With PBEsol, we obtain for B$_{2}$SbP (space group P$\bar{4}$m2) (remark: doubtful: it includes the strain energy of another functional's geometry) a ΔH$_{mix}$ relative to BP (F$\bar{4}$3m) and BSb (F$\bar{4}$3m) of 131.8 meV/atom.
Calculations on B$_{4}$Sb$_{3}$P (space group P$\bar{4}$3m) with PBE+D3(BJ) yield a ΔH$_{mix}$ relative to BP (F$\bar{4}$3m) and BSb (F$\bar{4}$3m) of 86.72 meV/atom.